Within PET-OMAD-S (machine-learned potential), Hf3CN2 [P-62m] is found to have a formation energy of -1.15 eV per atom.
Mo₂RhAg [Pmmm] was studied in r²SCAN, where its formation energy equals 0.24 eV per atom.
Within GGA-PBEsol, InGa3Al2P6 [Cm] is found to have a formation energy of -0.42 eV per atom.
fluorite-type PtSn₂ [Fm-3m] was studied in PET-OMAD-S (machine-learned potential), where its formation energy equals -0.48 eV per atom.
Mg₃PtZn₂ [P4/mmm] was studied in r²SCAN, where its formation energy equals -0.37 eV per atom.
Within WC, Hg₃Te₂Cl₂ [I2₁3] (remark: doubtful: it includes the strain energy of another functional's geometry) is found to have a formation energy of -0.42 eV per atom.
Measurements on Cu3Al (phase not stated) find a formation enthalpy of -16.8 kcal/mol (298 K). Within PET-OMat-S (machine-learned potential), Cu₃Al [P6₃/mmc] is found to have a formation energy of -0.19 eV per atom.
CuInSn [P4₂/mmc] was studied in WC (remark: doubtful: it includes the strain energy of another functional's geometry), where its formation energy equals -0.04 eV per atom.
Within HSE, B19 MoIr [Pmma] is found to have a formation energy of -0.35 eV per atom.
Within PBEsol+D3(BJ), ordered In₀.₂₅Ga₀.₇₅As [R3m] (remark: doubtful: it includes the strain energy of another functional's geometry) is found to have a formation energy of -0.21 eV per atom.
Within HSE, CaZnSe₂ [R-3m] is found to have a formation energy of -1.32 eV per atom.
ordered Cd₀.₄Zn₀.₆S₀.₈Te₀.₂ [R3m] was studied in AM05 (remark: doubtful: it includes the strain energy of another functional's geometry), where its formation energy equals -0.55 eV per atom.
In₂Al₄Sb₃As₃ [P3m1] was studied in HSE, where its formation energy equals -0.32 eV per atom.
Sn4SSe2Te [Pmm2] was studied in optB86b-vdW, where its formation energy equals -0.44 eV per atom.
SrCd₂O₃ [Immm] was studied in r²SCAN, where its formation energy equals -1.76 eV per atom.
Within MS-B86bl, Sr₂LuWO₆ [C2/m] is found to have a formation energy of -2.70 eV per atom.
Within GGA-PBEsol, LiBeAs [P-6m2] is found to have a formation energy of 0.21 eV per atom.
ordered Mg₀.₂Cd₀.₈Se₀.₂Te₀.₈ [R3m] was studied in r²SCAN, where its formation energy equals -0.69 eV per atom.
Within RPA@r2SCAN, ZrNi₃Si₂ [P6/mmm] (remark: doubtful: it includes the strain energy of another functional's geometry) is found to have a formation energy of -0.59 eV per atom.
KTlO₂ [R3m] was studied in r2SCAN+rVV10 (remark: doubtful: it includes the strain energy of another functional's geometry), where its formation energy equals -1.24 eV per atom.
Pb₃SnSTe₃ [R3m] was studied in r²SCAN, where its formation energy equals -0.48 eV per atom.
Within revTPSS, VNi [P4/mmm] is found to have a formation energy of -0.19 eV per atom.
Within r²SCAN, Ti2TaNbC4 [P4mm] is found to have a formation energy of -0.92 eV per atom.
pyrite-type SnN₂ was studied in GGA-PBEsol, where its formation energy equals 0.27 eV per atom.